Computed values

According to DFT (PBEsol), Cd5BeS4Te2 (P3m1) has a bulk modulus of 56 GPa.
According to MACE-MPA-0 (machine-learned potential), MnFe3PtNi3 intermetallic (Cm) (remark: not the ground state) has a bulk modulus of 173 GPa.
According to MACE-MPA-0+D3(BJ) (machine-learned potential), Sn3S2Se4 (P3m1) has a bulk modulus of 31 GPa.
According to PET-OMat-S (machine-learned potential), SrMgIn2Ga2 (P-3m1) has a bulk modulus of 35 GPa.
According to MACE-MPA-0 (machine-learned potential), Ru3Co4Ni intermetallic (Pm) has a bulk modulus of 228 GPa.
At the EAM (force field) level, FeCo2Pt5 intermetallic (Cm) shows a bulk modulus of 254 GPa.
At the PET-OMat-S (machine-learned potential) level, strontium tin telluride (SrSn5Te6) (C2/m) shows a bulk modulus of 36 GPa.
According to rigid-ion Morse (force field), TiSiO4 (P21) has a bulk modulus of 7 GPa.
At the EAM (force field) level, Fe3Co3Ni4 (P3m1) shows a bulk modulus of 149 GPa.
At the DFT (PBEsol) level, beryllium magnesium sulfide (BeMg3S4) (I-42m) shows a bulk modulus of 66 GPa.
At the PET-MAD-S 1.6 (machine-learned potential) level, MgTiGa2 (P4/mmm) shows a bulk modulus of 80 GPa.
According to MACE-MPA-0 (machine-learned potential), Cd4MgSe5 (I-4) has a bulk modulus of 40 GPa.
At the EAM (force field) level, Ti2TaMo intermetallic (P4/mmm) shows a bulk modulus of 161 GPa.
According to DFT (PBEsol), Y2CF2 (P-3m1) has a bulk modulus of 120 GPa.
According to MACE-MPA-0 (machine-learned potential), Rh2Cd3 intermetallic (P-3m1) has a bulk modulus of 87 GPa.
According to PET-OMAD-S (machine-learned potential), TiTa2VC4 (R3m) has a bulk modulus of 285 GPa.
According to SevenNet-0 (machine-learned potential), Ni2PdAsTe (P21/m) has a bulk modulus of 77 GPa.
According to AM05, cesium sodium vanadium selenide (CsNa2VSe4) (I-42m) has a bulk modulus of 18 GPa.
At the MACE-MPA-0 (machine-learned potential) level, titanium nickel silicide (Ti2Ni3Si4) (P-3m1) shows a bulk modulus of 133 GPa.
According to PET-OMat-S (machine-learned potential), CaLaIrZn intermetallic (Amm2) has a bulk modulus of 57 GPa.
At the MACE-MPA-0 (machine-learned potential) level, V2Ni3 (I4/mmm) shows a bulk modulus of 183 GPa.
At the SevenNet-0 (machine-learned potential) level, Sr3Ge2O7 (I4/mmm) shows a bulk modulus of 127 GPa.
At the DFT (PBEsol) level, LuOF (R-3m) shows a bulk modulus of 154 GPa.
At the DFT (PBEsol) level, Ti8Ru3Pd intermetallic (P4/mmm) shows a bulk modulus of 172 GPa.